First-principles data

When the (112) facet of orthorhombic CoFeB2 (Pmc21) is calculated with DFT-r2SCAN, the E_surf is 2.4 J/m^2.

We ran DFT-r2SCAN on the (10-11) surface of ZrTa2B6 (P6/mmm) and found that its E_surf is 2.6 J/m^2.